Calculated properties

optB88-vdW//rev-vdW-DF2 run on reaction chain-C6* → 2 CCC* on Si-terminated IrSi(011) (axes b < a < c), chain-C6: a chain of bare carbon atoms (remark: the same calculation in rev-vdW-DF2 missed its lab check) finished: activation energy from the adsorbed reactant = 1.51 eV
r2SCAN+rVV10//rev-vdW-DF2 run on H-transfer step from adsorbed BHF₂ to the Mo(110) surface, BHF₂* → BF₂* + H* (remark: the same calculation in rev-vdW-DF2 missed its lab check) finished: activation energy from the adsorbed reactant = 0.22 eV, transition-state energy referenced to the vapour-phase reactant = -1.20 eV
optB88-vdW//rev-vdW-DF2 run on the reaction cyclo[CH(SiH3)CHCHCHCH]* → (Cp)* + SiH3* on Si-terminated C49-TiSi2(021) (axes a < c < b) (remark: the same calculation in rev-vdW-DF2 missed its lab check; the barrier may be too low, as DFT didn't follow the whole path) finished: activation energy from the adsorbed reactant = 1.06 eV, transition-state energy referenced to the vapour-phase reactant = -0.44 eV
optB88-vdW//rev-vdW-DF2 run on formation of cyclo[CH₂CH₂CHCHCH]* and H* from cyclo[CH₂CH₂CH₂CHCH]* on the Al₃Sc(111) facet with Al/Sc termination (remark: the same calculation in rev-vdW-DF2 missed its lab check) finished: activation energy from the adsorbed reactant = 0.66 eV, transition-state energy referenced to the vapour-phase reactant = -0.20 eV
r2SCAN+rVV10//rev-vdW-DF2 run on scission of surface-bound CCC into surface-bound C2 and a carbon adatom on the Al/Ni termination of NiAl(110) (remark: the same calculation in rev-vdW-DF2 missed its lab check) finished: activation energy from the adsorbed reactant = 1.11 eV
r2SCAN+rVV10//rev-vdW-DF2 run on the reaction O2* → 2 O* on Ru(0001) precovered with 11.8 O per nm², 1.02 nm² cell (remark: the same calculation in rev-vdW-DF2 missed its lab check on clean surfaces' barriers) finished: activation energy from the adsorbed reactant = 0.25 eV, reverse activation energy relative to the separately adsorbed products = 3.09 eV
RPBE//rev-vdW-DF2 run on the reaction BHF2* → BHF* + F* on Ir(211) (remark: only an estimate, as no saddle converged; the reactant is unbound in this method, so this means little) finished: activation energy from the adsorbed reactant = 0.48 eV
rev-vdW-DF2 run on decomposition of surface-bound Pt(CH₃C(O)CHC(CH₂)O) to adsorbed Pt and adsorbed CH₃C(O)CHC(CH₂)O on platinum (111) (remark: this method missed its lab check) finished: activation energy from the adsorbed reactant = 0.97 eV
optB88-vdW//rev-vdW-DF2 run on elementary step N(CH₃)₂* → CH₃NCH₂* + H* at the Hf/N-terminated (100) surface of HfN (remark: the same calculation in rev-vdW-DF2 missed its lab check; the program warned about an electronic state; the barrier may be too low, as DFT didn't follow the whole path) finished: activation energy from the adsorbed reactant = 0.78 eV
optB88-vdW//rev-vdW-DF2 run on the reaction CH2N* → HCN* + H* on Al/Co-terminated CoAl(110) (remark: the same calculation in rev-vdW-DF2 missed its lab check) finished: activation energy from the adsorbed reactant = 0.97 eV
optB88-vdW//rev-vdW-DF2 run on Al–CH₂CHCH₂ bond cleavage in adsorbed Al(CH₂CHCH₂), giving Al* + CH₂CHCH₂*, on Al/Ir-terminated IrAl(110) (remark: the same calculation in rev-vdW-DF2 missed its lab check) finished: activation energy from the adsorbed reactant = 0.72 eV
rev-vdW-DF2 run on elementary step CH₂NH₂* → CH₂NH* + H* at the N/Ti-terminated (100) surface of TiN (remark: this method missed its lab check) finished: activation energy from the adsorbed reactant = 1.25 eV
RPBE//rev-vdW-DF2 run on the reaction Ta(CH3O)N* → TaN* + CH3O* on N-terminated ε-TaN(10-11) finished: activation energy from the adsorbed reactant = 1.40 eV
rev-vdW-DF2 run on the reaction CH2NH* → CH2* + NH* on Sc/Si-terminated ScSi(010) (axes c < a < b) (remark: this method missed its lab check; the program warned about an electronic state) finished: activation energy from the adsorbed reactant = 1.45 eV, transition-state energy referenced to the vapour-phase reactant = -0.30 eV
optB88-vdW//rev-vdW-DF2 run on MoSi₂(110) surface step CH₃C(a) → CH₂C(a) + H(a) (tetragonal phase, Mo/Si-terminated) (remark: the same calculation in rev-vdW-DF2 missed its lab check) finished: activation energy from the adsorbed reactant = 0.62 eV
optB88-vdW//rev-vdW-DF2 run on H-transfer step from adsorbed CHCHCCHC to the Ni(111) surface, CHCHCCHC* → CCHCCHC* + H* (remark: the same calculation in rev-vdW-DF2 missed its lab check) finished: activation energy from the adsorbed reactant = 0.81 eV